First-principles data

We ran r²SCAN+rVV10 on the band of the rock of BH2 bonded to Si (one mode per cell) at the reacting site after the step BH3(g) → BH2* + H* (at the two atoms of one dimer (bare Si and bare Si)) on clean (2 × 1) Si(001) surface (supercell cross-section 2.4 nm²) (remark: the product may have lower forms) and found that its ω_harm is 599 1/cm and its harmonic wavenumber with deuterium substituted for hydrogen is 483 1/cm.